Simulation summary

evGW0@r2SCAN predicts that Cs2H2FBr3 (Fmm2) (on the lattice of Cs2H2FCl3) has a computed direct gap E_g,dir of 7.011 eV.

r2SCAN meta-GGA gives CaP2O6 (C2/m) an electron band mass of 0.50 mₑ.